| Compound | System | Theory | Remark | Harmonic wavenumber [cm-1] | Harmonic wavenumber with D in place of H [cm-1] |
|---|---|---|---|---|---|
| α-cristobalite SiO2(101) with 4.9 single silanols per nm² | band of the Si-O stretch of OH bonded to Hf and Si (one mode per cell) at the reacting site after the step O-HfCl3* + H2Se → O-HfCl2(SeH)* + HCl (earlier: HfCl4 binds at O-H and loses Cl as HCl), 1.6 nm² cell | r2SCAN+rVV10 | such values missed their lab check in r2SCAN+rVV10; the product may have lower forms | 823 | 801 |